Calculated properties

Al2Cu (P-3m1) was studied in DFT (PBEsol), where its calculated energy gap equals 0.00 eV. Experiment gives Al2Cu (Al2Cu type, I4/mcm) a band gap of 0 eV (a metal, no gap).
Within PET-MAD-S 1.6 (machine-learned potential), AuCuAl2 (P3m1) is found to have a bulk elastic modulus of 104 GPa.
Within DFT (PBEsol), beta-Mg3As2 is found to have a softest optical mode frequency at q = 0 (negative if unstable) of 109.5 cm⁻¹.
Within DFT (r2SCAN), rocksalt TaC (Fm-3m) (biaxial ε∥ = -0.8%, (001) plane) is found to have a softest optical mode frequency at q = 0 (negative if unstable) of 525.2 cm⁻¹.